Simulation summary

Crystal & Case & Method & Remark & Mean Hf Born charge Z* parallel to a [e] & Average Hf Born charge Z* parallel to b [e] & Mean Born effective charge Z*$_{cc}$ of Hf [e] & Mean Ti Born charge Z* parallel to a [e] & Average Ti Born charge Z* parallel to b [e] & Mean Born effective charge Z*$_{cc}$ of Ti [e] \\
\hline
perovskite SrTiO3 with 6 Ca for Sr and 6 Hf for Ti in 8 formula units & one quasi-random cell, stress-free, space group P1, pseudocubic axes a ≤ b ≤ c & PBEsol on r2SCAN+rVV10 geometries & not checked against measurements & 5.81 & 5.87 & 5.64 & 5.86 & 5.85 & 5.59 \\